DFT results

Ba3Sr2Ag3 [Cmcm] by r²SCAN -> E_f -0.18 eV atom⁻¹
In2Nb3ZrC2 [P3m1, no. 156] by r²SCAN -> E_f -0.60 eV atom⁻¹
CsGaCl4 [Pnma] by r2SCAN+rVV10 -> E_f -1.85 eV atom⁻¹
Rb2PuAs2O6 [P-3m1] by r2SCAN+U -> E_f -2.18 eV atom⁻¹
Pt2SnSi2 [P63/mmc] by r²SCAN -> E_f -0.57 eV atom⁻¹
Bi3AlSr3 [Cmce, no. 64] by r2SCAN+rVV10 -> E_f -0.91 eV atom⁻¹
CoCeOSe2 [C2/m, no. 12] by r²SCAN -> E_f -1.79 eV atom⁻¹
delafossite CoAgO2 [R-3m, no. 166] by r2SCAN+U -> E_f -0.94 eV atom⁻¹